First-principles data

Crystal & Symmetry & Case & Functional & Remark & Surface energy [J/m^2] \\
\hline
(100)-oriented tetragonal CdHg2Zn2Se5 surface & I-4m2 & 6.3 Å thick & PET-OMat-S (machine-learned potential) & - & 0.24 \\
orthorhombic USi (uranium monosilicide) & Pnma & (010) surface, 3.5 Å thick & BEEF-vdW & doubtful: it includes the strain energy of another functional's geometry & 1.08 \\
(311)-oriented cubic VPt3 surface & Pm-3m & 5.8 Å thick & hybrid DFT (HSE06) & doubtful: it includes the strain energy of another functional's geometry & 2.34 \\
Sr2Cu3Al6 & P-62m & (10-10) surface, 6.7 Å film & r2SCAN+D3(BJ)-ATM & - & 1.08 \\
(110)-oriented tetragonal Sc3ZrPd2 surface & P4/mmm & 9.3 Å thick & DFT (r2SCAN) & - & 1.29 \\
(100)-oriented monoclinic RuCo2Ni3Al6 surface & P2/m & 6.0 Å thick & BLYP & doubtful: it includes the strain energy of another functional's geometry & 1.38 \\
(11-20)-oriented hexagonal V2RhC surface & P6_3/mmc & 7.1 Å thick & PET-OMat-S (machine-learned potential) & - & 2.77 \\
(100)-oriented tetragonal BaIrRhSi2 surface & I-4m2 & 8.2 Å thick & SevenNet-l3i5 (machine-learned potential) & - & 0.99 \\
(10-10)-oriented trigonal Ti2Ru3Ga surface & P-3m1 & 11.1 Å thick & DFT (PBEsol) & - & 2.80 \\
Mg4Ir2GeSi & P-6m2 & (11-20) surface, 4.2 Å film & DFT (r2SCAN) & - & 1.32 \\
(101)-oriented tetragonal VMo2B2 surface & P4/mbm & 8.2 Å thick & DFT-LDA & doubtful: it includes the strain energy of another functional's geometry & 4.07 \\
(10-10)-oriented hexagonal Y3RhAl3Sn2 surface & P-62m & 6.2 Å thick & DFT (r2SCAN) & - & 1.11 \\